DFT results

r²SCAN predicts that Cd5Te4S (R3m) has a mass per unit volume of 5.54 g/cc, a decomposition energy ΔEd (compound minus competing phases) of 33 meV per atom and a cohesive energy of the solid of 2.32 eV/atom.
r²SCAN gives the calcium gallium aluminum oxide Ca2GaAlO5 (Ima2) a mass per unit volume of 4.11 g/cc, a decomposition energy ΔEd (compound minus competing phases) of -2 meV per atom and a cohesive energy of the solid of 5.73 eV/atom.
r²SCAN predicts that the iron germanide Fe4Ge (R-3m) has a mass per unit volume of 8.18 g/cc, a decomposition energy ΔEd (compound minus competing phases) of 4 meV per atom and a Fermi-level density of states of 0.41 per eV per atom.
r²SCAN predicts that PtHg4 (Im-3m) has a mass per unit volume of 13.38 g/cc, a decomposition energy ΔEd (compound minus competing phases) of -87 meV per atom, a cohesive energy of the solid of 1.65 eV/atom and a Fermi-level density of states of 0.21 per eV per atom.
r²SCAN+rVV10 gives Cd4SeS3 (P-4m2) a mass per unit volume of 5.02 g/cc, a decomposition energy ΔEd (compound minus competing phases) of 5 meV per atom and a cohesive energy of the solid of 2.92 eV/atom.
r²SCAN gives AlSiCN (P3m1) a mass per unit volume of 3.24 g/cc and a cohesive energy of the solid of 6.10 eV/atom.
r²SCAN+U predicts that the neodymium chromium oxide Nd2Cr3O12 (C2/c) has a mass per unit volume of 4.55 g/cc and a decomposition energy ΔEd (compound minus competing phases) of 13 meV per atom.
r²SCAN gives In3Y3Sb2O14 (C2/m) a mass per unit volume of 6.39 g/cc, a decomposition energy ΔEd (compound minus competing phases) of 13 meV per atom and a cohesive energy of the solid of 5.44 eV/atom.